Computed values

ωB97M-V/SMD//B3LYP-D4 gives the aqueous cleavage of the Si-H bond of SiF3-H by OH⁻ with N(CH3)4⁺ (3 further explicit waters, etchant at 1 mol/L, its parts already together, associative path) (remark: this method missed its lab check) an electronic energy of adduct IM1 with respect to the separated reactants of -148.8 kJ mol⁻¹, a ΔE_el(TS2, Si–O formation) vs. separated reactants of -118.0 kJ mol⁻¹, an electronic energy of the adduct intermediate IM2 with respect to the separated reactants of -124.9 kJ mol⁻¹, an electronic energy of the third transition state relative to the separated reactants (Si-H breaks and 3 H transfers) of -47.0 kJ/mol and a ΔE_elec of the product complex vs. separated reactants of -215.5 kJ mol⁻¹.